Computed values

Q: What does RS-DDH give for BAl3P4 (space group Amm2)?
A: The computed E_g^dir is 1.685 eV.

Q: What does hybrid DFT (HSE06) give for a freestanding sheet of GeO?
A: The ionization energy is 6.2 eV.

Q: What does vdW-DF2 give for TiMo3Se2Te6 (space group No. 156)?
A: The ΔE_f is -0.3 eV/atom.

Q: What does HSEsol give for NiIr2Cu3 (space group No. 47)?
A: The lowest optical phonon frequency at Γ (imaginary shown as negative) is 78.52 cm^-1.

Task: estimate the DFT (r2SCAN) result for TiFeGe (space group No. 194) (remark: doubtful: it includes the strain energy of another functional's geometry).
Answer: ΔE_f -0.2 eV/atom

Task: estimate the DFT (r2SCAN) result for NbVMo4 (space group P21/m).
Answer: unit cell dimension a 2.733 angstrom, b lattice parameter 4.437 angstrom, length of lattice vector c 15.40 angstrom, crystal density 9.385 g/cm3, mean nearest-neighbor separation 2.670 angstrom and angle between the a and c axes of the conventional cell 90.14 degrees

Q: What does DFT (r2SCAN) give for Sn4SSeTe2 (space group Cmmm) (on the lattice of Ge4SSeTe2)?
A: The mean nearest-neighbor separation is 2.856 angstrom and the average Sn-site bond length (6 nearest neighbors) is 2.882 angstrom.

Q: What does LC-ωPBE give for S (space group No. 148) (external pressure of 1.5 GPa)?
A: The computed E_g^dir is 8.530 eV.

Q: What does DFT-PBEsol give for ordered Mg0.875Zn0.125 (space group No. 187) (+1% uniaxial deformation along [1-100]) (remark: doubtful)?
A: The density of states within about 0.2 eV of the Fermi energy is 0.329 states/eV per atom.

Q: What does DFT-PBEsol give for ordered Pd2Ge0.5Si0.5 (space group No. 123)?
A: The density of states within about 0.2 eV of the Fermi energy is 0.314 states/eV per atom.

Q: What does PET-MAD-S 1.6 (machine-learned potential) give for In6P3BiSb2 (space group No. 156)?
A: The bulk modulus is 49 GPa.

Q: What does hybrid DFT (HSE06) give for La4Cu4O4SSe3 (space group No. 99) (+0.8% uniaxial deformation along [110])?
A: The conduction-band effective mass is 0.48 m_0.